Calculated properties

compound; symmetry; functional; computed energy band gap [eV]
tetragonal BaGeN2; I-42d; HSE06+D3; 3.7
rhombohedral Ag4Sn7Se16; R-3m; hybrid DFT (HSE06); 0.4